DFT results

At the TASK level, interstitial hydrogen near the 4H-SiC(11-20)/SiO2 interface (on the a-SiO2 side, 1.8 Å from interface 1, bonds to O: 1 at charge +1, 1 at charge -1) (remark: one site in one model; its rebonding leaves an atom further out short of a bond; the defect moves or rebonds away from this site; the H stays a proton, with its electrons on the stack's own atoms; its depth differs with its charge; the same calculation in HSE06 missed its lab check) shows an effective correlation energy U_eff at charge state 0 of -0.43 eV.